Calculated properties

Measurements on PtCs2Cl6 (Fm-3m) find a density of 4.197 g/cm³ and a = 10.215 Å (cubic). At the DFT-PBEsol level, vacancy-ordered double perovskite PtCs2Cl6 shows a ρ of 4.221 g/cc, an average distance from each atom to its closest neighbor of 2.609 angstrom, a cell length a of 10.20 angstrom and a Cs-site bond length averaged over the 12 nearest neighbours of 3.612 angstrom.
According to DFT-PBE, SnAuNi2 (No. 216) has a ρ of 11.76 g/cc, an average distance from each atom to its closest neighbor of 2.708 angstrom, a cell length a of 6.253 angstrom and an Au-site bond length averaged over the 8 nearest neighbours of 2.708 angstrom.
According to DFT-PBE, Ag2H2OS (No. 6) has a ρ of 4.742 g/cc, an average distance from each atom to its closest neighbor of 1.558 angstrom, a cell length a of 4.464 angstrom, a unit cell dimension b of 4.231 angstrom, a cell parameter along the c axis of 4.946 angstrom and a cell angle beta (conventional cell) of 94.71 degrees.
At the DFT-PBE level, full-Heusler AlFe2Ta (No. 225) shows a ρ of 10.23 g/cc, an average distance from each atom to its closest neighbor of 2.564 angstrom, a cell length a of 5.921 angstrom and a Ta-site bond length averaged over the 8 nearest neighbours of 2.564 angstrom.
Experiment gives CdTe (P63mc) a density of 5.9 g/cm³ (wurtzite, 300 K) and a = 4.57, c = 7.47 Å (hexagonal). According to DFT-PBE, wurtzite CdTe (P63mc) has a ρ of 5.492 g/cc, an average distance from each atom to its closest neighbor of 2.866 angstrom, a cell length a of 4.675 angstrom, a cell parameter along the c axis of 7.666 angstrom and a Te-site bond length averaged over the 4 nearest neighbours of 2.867 angstrom.
According to DFT-PBEsol, TiSi2O6 (C2) has a ρ of 2.503 g/cc, an average distance from each atom to its closest neighbor of 1.647 angstrom, a cell length a of 9.406 angstrom, a unit cell dimension b of 4.963 angstrom, a cell parameter along the c axis of 5.687 angstrom and a cell angle beta (conventional cell) of 91.41 degrees.
At the DFT-PBE level, SnCO4 (No. 5) shows a ρ of 3.084 g/cc, an average distance from each atom to its closest neighbor of 1.560 angstrom, a cell length a of 10.67 angstrom, a unit cell dimension b of 6.146 angstrom, a cell parameter along the c axis of 6.394 angstrom and a cell angle beta (conventional cell) of 90.85 degrees.
At the DFT-PBE level, TiHfCaEuO6 (No. 216) shows a ρ of 6.619 g/cc, an average distance from each atom to its closest neighbor of 2.144 angstrom, a cell length a of 8.022 angstrom and a Ca-site bond length averaged over the 12 nearest neighbours of 2.837 angstrom.